[r²SCAN] Ca3Hg2As3P (space group Cm): crystal density = 6.065 g/cm³, average distance from each atom to its closest neighbor = 2.729 Å, length of lattice vector a = 15.64 Å, b = 4.354 Å, unit-cell parameter c = 6.777 Å, interaxial angle β in the conventional cell = 112.8 °
[r2SCAN+SOC] Sn3PbSSe2Te (space group I4/mmm) (remark: doubtful: it includes the strain energy of another functional's geometry): alloy formation enthalpy from the P4/mmm parent compounds Sn4SSe2Te and Pb4SSe2Te = 0.727 meV per atom
[GGA-PBEsol] Au4CuGa, (010) surface slab, ~11 Å slab cut parallel to {001} of the tetragonal parent structure, with Pd occupying the outermost Au sites: calculated band gap = 0.00 eV
[BLYP] BaSnNb2O8 (space group P-1, no. 2), point defect V_{O}^0 (site 2 of 3), supercell of 36 atoms: calculated largest Eg near the Fermi energy = 2.938 eV, calculated gap between the highest occupied and lowest unoccupied levels = 0.942 eV